| Crystal | Symmetry | Case | measured | Method | Remark | Result |
|---|---|---|---|---|---|---|
| orthorhombic Co2P | - | - | a = 5.67 Å (oP12, on the paper's own axes), density = 7.55 g/cm³ (theoretical density) | GGA-PBEsol | - | unit cell dimension a 5.411 Å; length of lattice vector b 3.469 Å; lattice parameter c 6.532 Å; density 8.064 g/cm³; average nearest-neighbor distance 2.164 Å |
| VHfO4 | P2_1/c | - | - | MACE-MPA-0 (machine-learned potential) | - | lowest zone-center optical phonon frequency (negative if imaginary) -44.05 cm⁻¹ |
| Bi3PdPt2Lu3 | Imm2 | - | - | LAK | - | theoretical E_g 0.00 eV |
| Ti3PtSi4 | Pm | +2% biaxial strain in the (001) plane | - | PET-OMAD-S (machine-learned potential) | - | strain energy 2.319 meV per atom; mean in-plane stress (negative in compression) 1.391 GPa |
| Sn3Ge | C2/m | +1.5% uniaxial strain along [100], other dimensions held | - | SevenNet-0 (machine-learned potential) | doubtful: it relaxed to a cell whose proportions differ from the given one's by over 8% | strain energy 1.643 meV per atom; uniaxial stress σ (positive in tension) 1.270 GPa |
| VMoTiN3 | Imm2 | under 3 GPa pressure | - | r²SCAN | - | unit cell dimension a 2.944 Å; length of lattice vector b 4.203 Å; lattice parameter c 9.091 Å; density 6.990 g/cm³; average nearest-neighbor distance 2.061 Å; shortest Ti–neighbor distance in the first coordination shell 2.054 Å |
| huntite-type Fe3LaB4O12 | - | -0.75% isotropic strain within the (0001) plane | - | HSE | not the ground state | highest spin magnetic moment among all atomic sites 4.285 μB |
| ZnPbTe2 | P-4m2 | - | - | GGA-PBE | doubtful: the gap is so narrow that the bands may be inverted | harmonic mean of the directional hole effective masses 0.371 m₀ |